Simulation summary

formula & symmetry & functional & result \\
\hline
tetragonal La$_{4}$YN$_{5}$ & I4, tetragonal & hybrid DFT (HSE06) & calculated direct band gap 1.02 eV; calculated fundamental gap including spin–orbit effects 0.93 eV \\
rhombohedral NaTl$_{3}$Np$_{3}$S$_{8}$ & R$\bar{3}$m, rhombohedral & hybrid DFT (HSE06) & calculated direct band gap 2.10 eV \\